First-principles data

r2SCAN+rVV10 gives cubic MgSe$_2$(110) on a tetragonal Si$_3$Ge(112) [diamond structure (110)] substrate a work of separation of 1.36 J/m², a shortest distance across of 2.31 Å and an interface dipole of -0.149 eV.